{"formula": "Al1 As1 In1 P1 (11-20) surface", "sg": "R3m, rhombohedral", "case": "8.1 Å thick layer", "xc": "LDA", "valence band maximum below the vacuum level [eV]": 5.51}
{"formula": "TaWMo", "sg": "I4mm", "case": "neutral Ta vacancy, 27-atom cell, from the pure elements", "xc": "PET-OMat-S (machine-learned potential)", "defect formation enthalpy ΔH_f [eV]": 4.56}
{"formula": "S1 Se1 Sn1", "sg": "P3m1, trigonal", "case": "sheet, 1 layer thick", "xc": "LAK", "remark": "doubtful", "electron affinity χ [eV]": 5.19}
{"formula": "Ge1 Pd1 Ru1 Si1 (100) surface", "sg": "P2_1, monoclinic", "case": "14.4 Å thick layer", "xc": "PET-MAD-S 1.6 (machine-learned potential)", "surface formation energy [J/m2]": 1.52}
{"formula": "ZrTe2 (zirconium ditelluride)", "case": "sheet", "xc": "PBEsol", "electronic density of states near the Fermi level (within about 0.4 eV) [states/eV per atom]": 0.319}
{"formula": "C1 Ge3 Si1 Sn3", "sg": "R3m, rhombohedral", "xc": "PET-OMat-S (machine-learned potential)", "bulk modulus B_0 [GPa]": 60}
{"formula": "Ni1 Si2 Ta1 (100) surface", "sg": "Pmn2_1, orthorhombic", "case": "8.2 Å thick layer", "xc": "rev-vdW-DF2", "remark": "doubtful: it includes the strain energy of another functional's geometry", "surface formation energy [J/m2]": 1.41}
{"formula": "Ag1 Al1 Li5 Sn1", "sg": "R3m, rhombohedral", "case": "neutral Li-site vacancy (VLi) (next to 3 Ag, 3 Al, 7 Li and 1 Sn), 32-atom supercell", "xc": "PW91", "electronic density of states near the Fermi level (within about 0.4 eV) [states/eV per atom]": 0.336}
{"formula": "La1 Sc1 Si1 (100) surface", "sg": "I4/mmm, tetragonal", "case": "8.7 Å thick layer", "xc": "WC", "remark": "doubtful: it includes the strain energy of another functional's geometry", "surface formation energy [J/m2]": 1.35}
{"formula": "Nb1 Rh1", "case": "(110) film, ~8 Å thick, outermost Rh replaced by Co", "xc": "LDA", "net spin moment [Bohr magnetons per atom]": 0.00}
{"formula": "WMoS2Te2", "sg": "P-6m2", "case": "neutral W-on-Te antisite, 24-atom cell", "xc": "rVV10", "avg. 1NN radial relaxation around the defect (+ outward, − inward) [angstrom]": -0.127, "displacement d_max of the most displaced host atom [angstrom]": 0.128}
{"formula": "C1 In2 S1 (11-20) surface", "sg": "R3m, rhombohedral", "case": "11.5 Å thick layer", "xc": "WC", "electron affinity χ [eV]": 4.45}